CuRh3 (space group P4/mmm) / DFT (PBEsol) / volume: 13.0 Å^3/atom
Cd4MgS2Se3 (space group Imm2), +3% biaxial strain in the (001) plane / r2SCAN meta-GGA / longest Cd–neighbour distance in the first coordination sphere: 2.660 Å / lattice strain Δd/d_0 of the (001) planes: -4.680 %